crystal; symmetry; functional; mean distance from Ta to its 12 nearest neighbours [Å]; mean distance from Hf to its 12 nearest neighbours [Å]
HfTa3Rh4; Cm; GGA-PBEsol; 2.862; 2.866